First-principles data

Task: estimate the r2SCAN result for rhombohedral Na2 P1 Pt3 (space group R-3m).
Answer: density 11.23 g/cm³, energy above competing phases 10 meV/atom, cohesive energy 4.34 eV/atom and states at Fermi level 0.28 per eV per atom

Q: What does r2SCAN+rVV10 give for tetragonal niobium(IV) oxide (space group I4/mmm)?
A: The density is 5.11 g/cm³, the energy above competing phases is 141 meV/atom, the cohesive energy is 6.85 eV/atom and the states at Fermi level is 0.41 per eV per atom.
In experiments on NbO2 (I41/a), the density is 5.9 g/cm³ (single crystal, 293 K). In experiments on NbO2 (tetragonal, I41/a), the cohesive energy is 6.9272 eV per atom (0 K).

Q: What does r2SCAN+rVV10 give for LiNdO2 (space group P21/c)?
A: The density is 6.22 g/cm³ and the energy above competing phases is -15 meV/atom.

Task: estimate the r2SCAN result for hexagonal calcium polonide (space group P63/mmc).
Answer: density 5.86 g/cm³, energy above competing phases 31 meV/atom and cohesive energy 3.74 eV/atom
When CaPo (halite type, Fm-3m) is measured, the density is 6.04 g/cm³.

Q: What does rev-vdW-DF2 give for orthorhombic Bi1 C2 Na1 O6 (space group Pmc21)?
A: The density is 4.89 g/cm³ and the energy above competing phases is 14 meV/atom.

Q: What does r2SCAN give for ZnSi2PN5 (space group Cm)?
A: The density is 3.83 g/cm³, the energy above competing phases is 137 meV/atom and the cohesive energy is 5.04 eV/atom.

Task: estimate the r2SCAN result for monoclinic F3 Nb1 O3 Ta1 (space group Cc).
Answer: density 5.04 g/cm³, energy above competing phases 22 meV/atom, cohesive energy 6.39 eV/atom and states at Fermi level 0.22 per eV per atom

Q: What does r2SCAN+U give for rhombohedral Li1 Ni6 O7 (space group R-3)?
A: The density is 6.25 g/cm³, the energy above competing phases is 22 meV/atom and the states at Fermi level is 0.12 per eV per atom.

Task: estimate the LDA result for trigonal Au3 Rb3 Zn4 (space group P-3m1).
Answer: density 6.63 g/cm³, energy above competing phases 41 meV/atom and states at Fermi level 0.34 per eV per atom

Task: estimate the r2SCAN+rVV10 result for NaFeAlH6 (space group P42/mmc).
Answer: density 2.48 g/cm³, energy above competing phases 215 meV/atom and cohesive energy 2.64 eV/atom

Task: estimate the r2SCAN result for monoclinic Ag4 Hg1 P12 (space group P21/c).
Answer: density 4.88 g/cm³, energy above competing phases 33 meV/atom and cohesive energy 3.11 eV/atom

Q: What does r2SCAN+rVV10 give for trigonal Ag1 Rh1 S2 (space group P3m1)?
A: The density is 6.39 g/cm³, the energy above competing phases is 48 meV/atom and the cohesive energy is 4.19 eV/atom.